First-principles data

Calculations on the gas-phase dissociative ionization e⁻ + Si(NMe2)3(NEtMe) → Si(NMe2)2(NEtMe) + NMe2⁺ + 2 e⁻ with PBE0-D3(BJ)//ωB97X-D3(BJ) (remark: not checked against measurements; a ground state's spin is unsure; the ion is taken intact, though it has a lower isomer) yield a thermodynamic energy threshold E<sub>thr</sub> at 0 K of 12.69 eV.
Calculations on the dipolar dissociation (DD) channel e⁻ + GeH<sub>3</sub>Br → H⁻ + [GeH<sub>2</sub>Br]⁺ + e⁻ (gas phase) with CCSD(T)//ωB97X-D3(BJ) (remark: not checked against measurements) yield a thermodynamic energy threshold E<sub>thr</sub> at 0 K of 10.66 eV.
With ωB97M-V//ωB97X-D3(BJ), we obtain for the gas-phase dissociative ionization e⁻ + SiCl4(NHMe2) → SiCl4 + HNMe2⁺ + 2 e⁻ (remark: not checked against measurements) a thermodynamic energy threshold E<sub>thr</sub> at 0 K of 8.37 eV.
With r2SCAN-D4//ωB97X-D3(BJ), we obtain for the gas-phase dissociative ionization e⁻ + InH3(NCMe) → InH3⁺ (as loosely held pieces) + MeCN + 2 e⁻ (NCMe: acetonitrile) (remark: not checked against measurements) a thermodynamic energy threshold E<sub>thr</sub> at 0 K of 10.07 eV.
With ωB97M-V//ωB97X-D3(BJ), we obtain for the gas-phase DEA reaction SiHFBr<sub>2</sub> + e⁻ → SiHFBr + Br⁻ (remark: not checked against measurements) a thermodynamic energy threshold E<sub>thr</sub> at 0 K of 0.81 eV.
Calculations on electron-induced heterolytic cleavage of gas-phase ScS into the Sc cation and the S anion with r2SCAN-D4//ωB97X-D3(BJ) (remark: not checked against measurements; an electronic state is unsure) yield a thermodynamic energy threshold E<sub>thr</sub> at 0 K of 9.33 eV.
Calculations on the gas-phase dissociative electron attachment e⁻ + RhMe(CO)4 → Rh(CO)4 + CH3⁻ with ωB97M-V//ωB97X-D3(BJ) (remark: not checked against measurements) yield a thermodynamic energy threshold E<sub>thr</sub> at 0 K of 1.99 eV.
Calculations on the gas-phase dissociative ionization e⁻ + CHF3 → CHF2⁺ + F + 2 e⁻ with B2GP-PLYP-D3(BJ)//ωB97X-D3(BJ) (remark: this method's mean absolute error is over its lab check's limit) yield a thermodynamic energy threshold E<sub>thr</sub> at 0 K of 14.02 eV.
Calculations on the gas-phase dissociative ionization e⁻ + SiCl3(dmae) → SiCl3 + dmae⁺ (rearranged) + 2 e⁻ (dmae: 2-dimethylaminoethoxo) with B2GP-PLYP-D3(BJ)//ωB97X-D3(BJ) (remark: not checked against measurements) yield a thermodynamic energy threshold E<sub>thr</sub> at 0 K of 9.87 eV.
Calculations on the gas-phase electron-impact dissociative ionization MoH<sub>4</sub> + e⁻ → H⁺ + MoH<sub>3</sub> + 2e⁻ with CCSD(T)//ωB97X-D3(BJ) (remark: not checked against measurements) yield a thermodynamic energy threshold E<sub>thr</sub> at 0 K of 16.05 eV.
Calculations on the gas-phase dissociative electron attachment e⁻ + SiMeEt → SiMe⁻ + C2H5 with r2SCAN-D4//ωB97X-D3(BJ) (remark: not checked against measurements) yield a thermodynamic energy threshold E<sub>thr</sub> at 0 K of 1.71 eV.
Calculations on the gas-phase dissociative ionization e⁻ + BMe(PH3) → B(PH3) + CH3⁺ + 2 e⁻ with CCSD(T)//ωB97X-D3(BJ) (remark: not checked against measurements; a ground state's spin is unsure) yield a thermodynamic energy threshold E<sub>thr</sub> at 0 K of 13.32 eV.
With r2SCAN-D4//ωB97X-D3(BJ), we obtain for the gas-phase ion-pair formation e⁻ + Ru(allyl)2(CO) → Ru(allyl)2⁻ + CO⁺ + e⁻ (remark: not checked against measurements) a thermodynamic energy threshold E<sub>thr</sub> at 0 K of 14.92 eV.
With r2SCAN-D4//ωB97X-D3(BJ), we obtain for the gas-phase dissociative ionization e⁻ + BBr3(PMe3) → BBr2(PMe3)⁺ + Br + 2 e⁻ (remark: not checked against measurements) a thermodynamic energy threshold E<sub>thr</sub> at 0 K of 9.35 eV.
Calculations on the gas-phase dissociative ionization e⁻ + CHFI → CFI⁺ + H + 2 e⁻ with PBE0-D3(BJ)//ωB97X-D3(BJ) (remark: not checked against measurements) yield a thermodynamic energy threshold E<sub>thr</sub> at 0 K of 12.62 eV.
With PBE0-D3(BJ)//ωB97X-D3(BJ), we obtain for the reaction HNC(g) + e⁻ → C⁺(g) + NH⁻(g) + e⁻ (parent molecule: hydrogen isocyanide) (remark: not checked against measurements) a thermodynamic energy threshold E<sub>thr</sub> at 0 K of 20.25 eV.
Calculations on the gas-phase dissociative ionization e⁻ + InCl3(NCMe) → InCl2(NCMe) + Cl⁺ + 2 e⁻ (NCMe: acetonitrile) with r2SCAN-D4//ωB97X-D3(BJ) (remark: not checked against measurements) yield a thermodynamic energy threshold E<sub>thr</sub> at 0 K of 16.94 eV.
With B2GP-PLYP-D3(BJ)//ωB97X-D3(BJ), we obtain for the gas-phase dissociative ionization e⁻ + HfHF3 → HfHF2⁺ + F + 2 e⁻ (remark: not checked against measurements) a thermodynamic energy threshold E<sub>thr</sub> at 0 K of 14.82 eV.
Calculations on the gas-phase dissociative ionization e⁻ + MnCp(OH) → MnCp⁺ + OH + 2 e⁻ with r2SCAN-D4//ωB97X-D3(BJ) (remark: not checked against measurements) yield a thermodynamic energy threshold E<sub>thr</sub> at 0 K of 10.89 eV.
Calculations on the gas-phase dissociative ionization e⁻ + Cu(dmap)2 → Cu(dmap) + dmap⁺ (rearranged) + 2 e⁻ (dmap: 1-dimethylamino-2-propoxo) with B2GP-PLYP-D3(BJ)//ωB97X-D3(BJ) (remark: not checked against measurements) yield a thermodynamic energy threshold E<sub>thr</sub> at 0 K of 7.97 eV.
Calculations on the gas-phase ion-pair formation e⁻ + TiCpBr2 → TiBr2⁺ + Cp⁻ + e⁻ with B2GP-PLYP-D3(BJ)//ωB97X-D3(BJ) (remark: not checked against measurements) yield a thermodynamic energy threshold E<sub>thr</sub> at 0 K of 10.28 eV.
With B2GP-PLYP-D3(BJ)//ωB97X-D3(BJ), we obtain for the gas-phase dissociative electron attachment e⁻ + Hf(EtCp)(NMe2)3 → Hf(EtCp)(NMe2)2 + NMe2⁻ (remark: not checked against measurements) a thermodynamic energy threshold E<sub>thr</sub> at 0 K of 3.50 eV.
Calculations on the gas-phase DEA channel TiCl<sub>2</sub>(NH<sub>2</sub>)<sub>2</sub> + e⁻ → TiCl<sub>2</sub>(NH<sub>2</sub>)⁻ + NH<sub>2</sub> with B2GP-PLYP-D3(BJ)//ωB97X-D3(BJ) (remark: not checked against measurements) yield a thermodynamic energy threshold E<sub>thr</sub> at 0 K of 2.36 eV.
Calculations on the gas-phase dissociative electron attachment e⁻ + YOF → YO⁻ + F with ωB97M-V//ωB97X-D3(BJ) (remark: not checked against measurements) yield a thermodynamic energy threshold E<sub>thr</sub> at 0 K of 4.68 eV.
With r2SCAN-D4//ωB97X-D3(BJ), we obtain for the gas-phase dissociative ionization e⁻ + OsMe → Os⁺ + CH3 + 2 e⁻ (remark: not checked against measurements) a thermodynamic energy threshold E<sub>thr</sub> at 0 K of 10.93 eV.
Calculations on the gas-phase dissociative electron attachment e⁻ + Te(OMe) → Te + OCH3⁻ with ωB97M-V//ωB97X-D3(BJ) (remark: not checked against measurements) yield a thermodynamic energy threshold E<sub>thr</sub> at 0 K of 0.61 eV.
Calculations on the gas-phase ion-pair formation e⁻ + ZnHMe → ZnMe⁺ + H⁻ + e⁻ with ωB97M-V//ωB97X-D3(BJ) (remark: not checked against measurements) yield a thermodynamic energy threshold E<sub>thr</sub> at 0 K of 9.90 eV.
With r2SCAN-D4//ωB97X-D3(BJ), we obtain for the gas-phase electron-impact dissociative ionization MoSCl<sub>4</sub> + e⁻ → Cl⁺ + MoSCl<sub>3</sub> + 2e⁻ (remark: not checked against measurements) a thermodynamic energy threshold E<sub>thr</sub> at 0 K of 15.44 eV.
With r2SCAN-D4//ωB97X-D3(BJ), we obtain for the gas-phase ion-pair formation e⁻ + Si(allyl)H3 → Si(allyl)H2⁺ + H⁻ + e⁻ (remark: not checked against measurements) a thermodynamic energy threshold E<sub>thr</sub> at 0 K of 9.57 eV.
With ωB97M-V//ωB97X-D3(BJ), we obtain for the gas-phase dissociative electron attachment e⁻ + Zn(NCO) → Zn + NCO⁻ (remark: not checked against measurements) a thermodynamic energy threshold E<sub>thr</sub> at 0 K of -1.60 eV.
With r2SCAN-D4//ωB97X-D3(BJ), we obtain for the gas-phase ion-pair dissociation e⁻ + RhCl2Br → RhCl2⁺ + Br⁻ + e⁻ (remark: not checked against measurements; a ground state's spin is unsure) a thermodynamic energy threshold E<sub>thr</sub> at 0 K of 8.25 eV.
With ωB97M-V//ωB97X-D3(BJ), we obtain for the reaction GaF(NH<sub>2</sub>)(g) + e⁻ → GaF⁺(g) + NH<sub>2</sub>(g) + 2e⁻ (remark: not checked against measurements) a thermodynamic energy threshold E<sub>thr</sub> at 0 K of 11.75 eV.